Simulation summary

crystal & system & functional & remark & result \\
\hline
amorphous Al2O3 with 7.2 OH per nm² & reaction O-H* + AlMe2(OiPr) → O-AlMe(OiPr)* + CH4 (AlMe2(OiPr) = isopropoxodimethylaluminium) at a full inhibitor layer of acetylacetone (enol) (bound by Hacac + OH* → C5H7O2* + H2O; 3.6 per nm²), 1.11 nm² cell & HSE06-D3(BJ)//r2SCAN+rVV10 & not checked against measurements; one patch of a glass that a learned potential made; the slab has a lower form & transition-state energy (relative to the separated reactants) 0.09 eV; activation barrier (from the adsorbed state) 1.66 eV; shift of the transition-state energy by the inhibitor (inhibited less uninhibited surface, each at its best site) 1.97 eV; reaction energy (from the separated reactants to the adsorbed products) -1.79 eV; reaction energy (from the separated reactants to the separated products) -1.80 eV \\
amorphous SiO2 with 4.1 OH/nm² & reaction [CH3O3S]* + Ru(tmm)(CO)3 → [CH3O3S]Ru(tmm)(CO)2* + CO (Ru(tmm)(CO)3 = tricarbonyl(trimethylenemethane)ruthenium) at a full inhibitor layer of methanesulfonic acid (bound by MeSO3H + OH* → CH3SO3* + H2O; 3.4 per nm²), 1.45 nm² cell & ωB97M-V//r2SCAN+rVV10 & not checked against measurements; from a constrained structure, not a true saddle; one patch of a glass that a learned potential made; the slab has a lower form & transition-state energy (relative to the separated reactants) 1.60 eV; activation barrier (from the adsorbed state) 2.32 eV \\
clean (110) facet of W & reaction [C5H7O2]* + MoOCl4 → Cl* + [C5H7O2]MoOCl3* at a full inhibitor layer of acetylacetone (enol) (bound by Hacac → C5H7O2* + ½ H2; 2.7 per nm²), 1.48 nm² cell & rev-vdW-DF2//r2SCAN+rVV10 & not checked against measurements; other bonds change too; the top may be a constrained point on the way into the layer & transition-state energy (relative to the separated reactants) -0.73 eV \\
clean (100)-oriented TiN surface & reaction Ru(EtCp)2 → C14H17Ru* + H* (by C-H scission, on the surface's metal atoms; Ru(EtCp)2 = bis(ethylcyclopentadienyl)ruthenium) at a full inhibitor layer of trimethoxy(propyl)silane (bound by Si(nPr)(OMe)3 → SiC5H13O2* + CH3O*; 1.7 per nm²), less one molecule per cell,, 1.78 nm² cell & optB88-vdW//r2SCAN+rVV10 & not checked against measurements; a higher saddle may lie on the way; from a constrained structure, not a true saddle; its electronic state is in doubt; other bonds change too & transition-state energy (relative to the separated reactants) 0.12 eV; activation barrier (from the adsorbed state) 1.29 eV; shift of the transition-state energy by the inhibitor (inhibited less uninhibited surface, each at its best site) -0.09 eV \\
clean (111) facet of Cu & reaction [C6H5S]* + Ru(tmm)(CO)3 → [C6H5S]Ru(tmm)(CO)2* + CO (Ru(tmm)(CO)3 = tricarbonyl(trimethylenemethane)ruthenium) at a full inhibitor layer of benzenethiol (bound by PhSH → C6H5S* + ½ H2; 5.4 per nm²), less one molecule per cell,, 1.48 nm² cell & r2SCAN+rVV10 & not checked against measurements; a lower path may exist; from a constrained structure, not a true saddle & transition-state energy (relative to the separated reactants) 4.14 eV; activation barrier (from the adsorbed state) 4.58 eV \\
clean (0001) facet of Ru & reaction Ru(EtCp)(dmpd) → C14H19Ru* + H* (by C-H scission; Ru(EtCp)(dmpd) = (2,4-dimethylpentadienyl)(ethylcyclopentadienyl)ruthenium) at a full inhibitor layer of acetic acid (bound by AcOH → C2H3O2* + ½ H2; 7.6 per nm²), 1.57 nm² cell & optB88-vdW//r2SCAN+rVV10 & not checked against measurements; from a constrained structure, not a true saddle; the inhibitors move aside, over an unknown barrier & transition-state energy (relative to the separated reactants) 3.35 eV; activation barrier (from the adsorbed state) 3.99 eV; shift of the transition-state energy by the inhibitor (inhibited less uninhibited surface, each at its best site) 4.40 eV \\
amorphous HfO2 with 6.7 OH per nm² & reaction O-H* + Hf(NMe2)4 → O-Hf(NMe2)3* + HNMe2 (Hf(NMe2)4 = tetrakis(dimethylamido)hafnium) at a full inhibitor layer of trimethoxy(phenyl)silane (bound by SiPh(OMe)3 + H* → SiC8H11O2* + CH4O; 2.5 per nm²), 1.19 nm² cell & optB88-vdW//r2SCAN+rVV10 & not checked against measurements; from a constrained structure, not a true saddle; one patch of a glass that a learned potential made & transition-state energy (relative to the separated reactants) 3.40 eV; activation barrier (from the adsorbed state) 4.50 eV; shift of the transition-state energy by the inhibitor (inhibited less uninhibited surface, each at its best site) 5.41 eV \\
a-Si3N4 (4.3 F nm⁻², 4.3 NH nm⁻²) & etch step (*N)2SiF2 + HF(g) + NH3(g) → (*N)SiF3 + *NH + NH3(g) (HF breaking the Si-N back bond, with NH3 as the proton's relay; once the site has reacted with 1 HF), at the Si that starts bonded to F at 1.58, F at 1.58, N at 1.72 and N at 1.74 Å, whose 1.72 Å bond breaks, 1.16 nm² cell & RPBE//r2SCAN+rVV10 & r2SCAN+rVV10 missed its lab check on barriers; a higher saddle may lie on the way; its edge-sharing tetrahedra may be unusually reactive; one patch of a glass that a learned potential made; one site of one small amorphous model; the surface is metastable, as it has a lower form & transition-state energy (relative to the separated reactants) 0.40 eV; reverse barrier (from the adsorbed products) 1.23 eV \\
wz-CoO(0001) with 5.7 bridging OH nm⁻², as a model of the native oxide on cobalt & reaction [C2H3O2]* + HfCl4 → Cl* + [C2H3O2]HfCl3* at a full inhibitor layer of acetic acid (bound by AcOH + OH* → C2H3O2* + H2O; 5.7 per nm²), less one molecule per cell,, 1.40 nm² cell & optB88-vdW//r2SCAN+rVV10 & not checked against measurements; from a constrained structure, not a true saddle; the constraint may raise the top; this method nearly closes the oxide's gap & transition-state energy (relative to the separated reactants) -0.14 eV; activation barrier (from the adsorbed state) 1.92 eV \\
hydroxylated m-ZrO2(-111) with 4.5 bridging OH/nm² & reaction O-H* + Hf(NMe2)4 → O-Hf(NMe2)3* + HNMe2 (Hf(NMe2)4 = tetrakis(dimethylamido)hafnium) at a full inhibitor layer of (dimethylamino)trimethylsilane (bound by SiMe3(NMe2) + H* → SiC3H9* + C2H7N; 3.0 per nm²), less one molecule per cell,, 1.33 nm² cell & optB88-vdW//r2SCAN+rVV10 & not checked against measurements & transition-state energy (relative to the separated reactants) -0.49 eV; activation barrier (from the adsorbed state) 0.46 eV; shift of the transition-state energy by the inhibitor (inhibited less uninhibited surface, each at its best site) 1.73 eV; reaction energy (from the separated reactants to the adsorbed products) -1.29 eV; reaction energy (from the separated reactants to the separated products) -1.32 eV \\
amorphous MoO3 with 4.1 OH per nm² (a model of molybdenum's native oxide) & reaction Ru(tmm)(CO)3 → Ru(tmm)(CO)2* + CO (Ru(tmm)(CO)3 = tricarbonyl(trimethylenemethane)ruthenium) at a full inhibitor layer of 3-hexyne (bound by hexyne + H* → C6H11*; 2.7 per nm²), less one molecule per cell,, 1.46 nm² cell & r2SCAN+rVV10 & not checked against measurements; an unconfirmed saddle; one patch of a glass that a learned potential made & transition-state energy (relative to the separated reactants) 1.19 eV; activation barrier (from the adsorbed state) 1.99 eV; shift of the transition-state energy by the inhibitor (inhibited less uninhibited surface, each at its best site) 0.04 eV \\